{"compound": "AgCoCuNiSn4", "space_group": "No. 10", "system": "1/1 SL", "method": "DFT-PBEsol", "mean interatomic distance between nickel and its 8 nearest neighbouring atoms [Å]": 2.620, "mean interatomic distance between cobalt and its 8 nearest neighbouring atoms [Å]": 2.562}
{"compound": "CoFe3MnNi3", "space_group": "No. 25", "system": "2/2 SL", "method": "DFT-PBEsol", "mean interatomic distance between nickel and its 8 nearest neighbouring atoms [Å]": 2.422}